DFT results

low-density amorphous InGaZnO4 (5.24 g/cm³), Ga atom (bonded to 4 O; 3.22 Å from the defect) at an O vacancy holding two H (charge 0; as two H on metals; the missing O was bonded to 2 In and 2 Zn; nearest metals In at 1.9 Å, In at 2.2 Å, Zn at 2.3 Å, Zn at 2.3 Å and Ga at 3.4 Å); r2SCAN (remark: such values missed their lab check; a learned potential made the glass); C_Q(⁷¹Ga) 26.0 MHz; quadrupolar asymmetry parameter ηQ 0.60